DFT results

Crystal & Case & Method & Remark & Normalized out-of-plane polarization P/P$_{bulk}$ in the middle of the film [%] \\
\hline
a shorted capacitor of tetragonal (P4mm) BaTiO3 (001) between Fe(001) electrodes & 17 cation planes thick, ending in BaO, bcc Fe strained to fit the film, abrupt single-domain model & r2SCAN+rVV10 & not checked against measurements; carriers spilled into the film in r2SCAN+rVV10, so barriers and fields reflect a pinned band edge, not the interface & 71 \\
a shorted capacitor of wurtzite Al0.67Sc0.33N (0001) between Pt(111) electrodes & 8 cation planes thick, ordered alloy with zigzag chains of the rarer cation, fcc Pt strained to fit the film, abrupt single-domain model, with Si in place of all the outermost cations at its top interface, polarized away from the top interface & r2SCAN+rVV10 & not checked against measurements & 101 \\
short-circuited Pt/PbTiO$_{3}$/Pt heterostructure (tetragonal P4mm film, all layers (001)-oriented) & 17 cation planes thick, ending in PbO, fcc Pt strained to fit the film, abrupt single-domain model & r2SCAN+rVV10 & not checked against measurements & 97 \\
HfN/GaN/HfN stack in short circuit ((0001)-oriented wurtzite film, Hf-terminated (111) electrodes) & monodomain film 8 cation layers thick, rock-salt-type HfN strained into registry with it & r2SCAN+rVV10 & not checked against measurements; an interface reacted; a band edge is near the Fermi level in r2SCAN+rVV10, so carriers may spill into the film & 97 \\
short-circuited metal-insulator-metal stack (metal: Cr(110), insulator: wurtzite AlN(0001)) & thickness 8 cation planes, bcc-Cr strained in plane to the ferroelectric, atomically sharp interfaces, monodomain & r2SCAN+rVV10 & not checked against measurements & 102 \\
shorted MIM structure with NbN(001) plates and a (001)-oriented Pca2_1 Hf$_{0.5}$Zr$_{0.5}$O$_{2}$ insulator & 8 cation layers, ordered alloy, rock-salt NbN strained to match the film, abrupt interfaces, single domain, polarization referenced to cubic fluorite & r2SCAN+rVV10 & not checked against measurements; the electrode is strained by up to 6.6%; the film became distorted at an interface & 79 \\
tetragonal P4mm BaTiO$_{3}$(001) slab between two Ni-terminated NiAl(001) contacts held at the same potential & ferroelectric thickness 17 cation layers, TiO$_{2}$ terminal planes, CsCl-structure NiAl contacts strained to match the film, ideally abrupt interfaces, one domain & r2SCAN+rVV10 & not checked against measurements; carriers spilled into the film in r2SCAN+rVV10, so barriers and fields reflect a pinned band edge, not the interface & 79 \\
MFM capacitor at V = 0 (film: Pca21 Hf$_{0.5}$Zr$_{0.5}$O$_{2}$ (001), both electrodes: Mo (110)) & 8 cation planes thick, ordered alloy, bcc Mo strained to fit the film, abrupt single-domain model, polarization counted from cubic fluorite, with Ti in place of all the outermost cations at its top interface, polarized toward the top interface & r2SCAN+rVV10 & not checked against measurements & 108 \\
ZrN/Al$_{0.75}$Sc$_{0.25}$N/ZrN stack in short circuit ((0001)-oriented wurtzite film, Zr-terminated (111) electrodes) & t$_{FE}$ = 8 cation layers, ordered alloy (minority-cation zigzag chains), B1-ZrN strained to match the FE, single domain, abrupt electrode/FE interfaces & r2SCAN+rVV10 & not checked against measurements; a band edge is near the Fermi level in r2SCAN+rVV10, so carriers may spill into the film & 104 \\
shorted metal-ferroelectric-metal structure of Pca2_1 HfO$_{2}$(001) with Ti-terminated TiN(111) as top and bottom electrodes & 6-cation-layer film, NaCl-type TiN coherently strained to it, single domain, atomically abrupt interfaces, cubic fluorite as the polarization reference & r2SCAN+rVV10 & not checked against measurements; the film is so thin that its interfaces distort its middle & 101 \\
short-circuited metal-insulator-metal stack (metal: Al(111), insulator: wurtzite Al$_{0.67}$Sc$_{0.33}$N(0001)) & 8 cation planes thick, ordered alloy with zigzag chains of the rarer cation, fcc Al strained to fit the film, abrupt single-domain model, with 1/3 N added for each outermost cation at its top interface, polarized toward the top interface & r2SCAN+rVV10 & not checked against measurements; an electrode reconstructed & 100 \\
short-circuited metal-insulator-metal stack (metal: Nb(110), insulator: wurtzite AlN(0001)) & thickness 8 cation planes, bcc-Nb strained in plane to the ferroelectric, atomically sharp interfaces, monodomain & r2SCAN+rVV10 & not checked against measurements & 101 \\
short-circuited metal-insulator-metal stack (metal: W(110), insulator: wurtzite Al$_{0.67}$Sc$_{0.33}$N(0001)) & thickness 8 cation layers, zigzag-chain ordering of the minority cation, bcc-W strained to the film's in-plane lattice, single domain, abrupt interfaces & r2SCAN+rVV10 & not checked against measurements & 103 \\
a shorted capacitor of polar (Pca21) Hf0.5Zr0.5O2 (111) between Ru(0001) electrodes & 6 cation planes thick, ordered alloy, hcp Ru strained to fit the film, abrupt single-domain model, polarization counted from cubic fluorite, with 1/2 O removed and 1/2 N added for each outermost cation at its top interface, polarized toward the top interface & r2SCAN+rVV10 & not checked against measurements & 94 \\
a shorted capacitor of polar (Pca21) Hf0.5Zr0.5O2 (111) between Mo-ended MoN(0001) electrodes & 6 cation planes thick, ordered alloy, NiAs-type MoN strained to fit the film, abrupt single-domain model, polarization counted from cubic fluorite & r2SCAN+rVV10 & not checked against measurements; the electrode is strained by up to 5.4% & 89 \\
MFM capacitor at V = 0 (film: Pca21 Hf$_{0.5}$Zr$_{0.5}$O$_{2}$ (001), both electrodes: Zr (0001)) & single-domain ordered-alloy slab with 8 cation planes, hexagonal close-packed zirconium strained to match it, abrupt contacts, P = 0 for cubic fluorite & r2SCAN+rVV10 & not checked against measurements; the electrode is strained by up to 6.6%; an electrode reconstructed & 111 \\
MFM capacitor at V = 0 (film: Pca21 HfO$_{2}$ (001), both electrodes: Pt (111)) & MFM stack with abrupt interfaces, single-domain FE of 8 cation layers, FCC platinum strained to the FE lattice, P counted from nonpolar cubic fluorite & r2SCAN+rVV10 & not checked against measurements; the electrode is strained by up to 6.2%; an electrode reconstructed & 108 \\
ZrN/Al$_{0.67}$Sc$_{0.33}$N/ZrN stack in short circuit ((0001)-oriented wurtzite film, N-terminated (111) electrodes) & t$_{FE}$ = 8 cation layers, ordered alloy (minority-cation zigzag chains), B1-ZrN strained to match the FE, single domain, abrupt electrode/FE interfaces & r2SCAN+rVV10 & not checked against measurements; an electrode reconstructed & 96 \\
short-circuited Rh(111)/ZrO$_{2}$(111)/Rh(111) capacitor with the film in the ferroelectric Pca2_1 phase & MFM stack with abrupt interfaces, single-domain FE of 6 cation layers, FCC rhodium strained to the FE lattice, P counted from nonpolar cubic fluorite & r2SCAN+rVV10 & not checked against measurements & 107 \\
a shorted capacitor of wurtzite ZnO (0001) between O-ended RuO2(101) electrodes & 8 cation planes thick, rutile RuO2 strained to fit the film, abrupt single-domain model & r2SCAN+rVV10 & not checked against measurements; carriers spilled into the film in r2SCAN+rVV10, so barriers and fields reflect a pinned band edge, not the interface & 95 \\
shorted metal-ferroelectric-metal structure of Pca2_1 ZrO$_{2}$(001) with W-terminated WN(0001) as top and bottom electrodes & 8-cation-layer monodomain film, abrupt interfaces, NiAs-type WN electrodes strained to match, cubic fluorite as the polarization reference & r2SCAN+rVV10 & not checked against measurements; the electrode is strained by up to 6.8% & 101 \\
MFM capacitor at V = 0 (film: Pca21 ZrO$_{2}$ (001), both electrodes: Cu (111)) & MFM stack with abrupt interfaces, single-domain FE of 8 cation layers, FCC copper strained to the FE lattice, P counted from nonpolar cubic fluorite & r2SCAN+rVV10 & not checked against measurements & 114 \\
P4mm PbTiO$_{3}$(001) ferroelectric capacitor with SrO-terminated SrRuO$_{3}$(001) top and bottom electrodes in short circuit & 17 cation planes thick, ending in TiO2, cubic perovskite SrRuO3 strained to fit the film, abrupt single-domain model, with Sn in place of all the outermost cations at its top interface, polarized away from the top interface & r2SCAN+rVV10 & not checked against measurements; carriers spilled into the film in r2SCAN+rVV10, so barriers and fields reflect a pinned band edge, not the interface & 62 \\
a shorted capacitor of polar (Pca21) Hf0.5Zr0.5O2 (001) between Pt(110) electrodes & 8 cation planes thick, ordered alloy, fcc Pt strained to fit the film, abrupt single-domain model, polarization counted from cubic fluorite & r2SCAN+rVV10 & not checked against measurements; the electrode is strained by up to 5.7%; an electrode reconstructed & 114 \\
short-circuited metal-insulator-metal stack (metal: Ir(111), insulator: wurtzite Al$_{0.67}$Sc$_{0.33}$N(0001)) & t$_{FE}$ = 8 cation layers, ordered alloy (minority-cation zigzag chains), Ir (fcc) strained to the FE, abrupt interfaces, single domain & r2SCAN+rVV10 & not checked against measurements & 102 \\
polar o-phase (Pca21) Hf$_{0.5}$Zr$_{0.5}$O$_{2}$(001) with IrAl(110) top and bottom contacts shorted together & 8-cation-layer film, cation-ordered, IrAl electrodes (CsCl structure) strained to the film's lattice, monodomain, sharp interfaces, polarization referenced to the cubic fluorite phase & r2SCAN+rVV10 & not checked against measurements & 104 \\
short-circuited metal-insulator-metal stack (metal: Pt(111), insulator: wurtzite Zn$_{0.67}$Mg$_{0.33}$O(0001)) & t$_{FE}$ = 8 cation layers, ordered alloy (minority-cation zigzag chains), Pt (fcc) strained to the FE, abrupt interfaces, single domain & r2SCAN+rVV10 & not checked against measurements & 102 \\
TiN/AlN/TiN stack in short circuit ((0001)-oriented wurtzite film, Ti-terminated (111) electrodes) & single-domain film of 8 cation layers, sharp interfaces, rocksalt TiN electrodes strained to the film lattice & r2SCAN+rVV10 & not checked against measurements & 101 \\
NiSi$_{2}$/Al$_{0.75}$Y$_{0.25}$N/NiSi$_{2}$ stack in short circuit ((0001)-oriented wurtzite film, Si-terminated (111) electrodes) & 8 cation planes thick, ordered alloy with zigzag chains of the rarer cation, fluorite-type NiSi2 strained to fit the film, abrupt single-domain model & r2SCAN+rVV10 & not checked against measurements & 98 \\
polar o-phase (Pca21) ZrO$_{2}$(001) with NiAl(110) top and bottom contacts shorted together & 8-cation-layer monodomain film, abrupt interfaces, CsCl-type NiAl electrodes strained to match, cubic fluorite as the polarization reference & r2SCAN+rVV10 & not checked against measurements; the electrode is strained by up to 7.8%; an electrode reconstructed & 95 \\
shorted metal-ferroelectric-metal structure of Pca2_1 Hf$_{0.5}$Zr$_{0.5}$O$_{2}$(111) with N-terminated WN(0001) as top and bottom electrodes & 6-cation-layer film, cation-ordered, WN electrodes (NiAs structure) strained to the film's lattice, monodomain, sharp interfaces, polarization referenced to the cubic fluorite phase & r2SCAN+rVV10 & not checked against measurements; an electrode reconstructed & 117 \\
shorted metal-ferroelectric-metal structure of Pca2_1 HfO$_{2}$(001) with C-terminated TaC(111) as top and bottom electrodes & 8 cation planes thick, rock-salt TaC strained to fit the film, single domain, polarization counted from cubic fluorite & r2SCAN+rVV10 & not checked against measurements; an electrode reconstructed; an interface reacted & 116 \\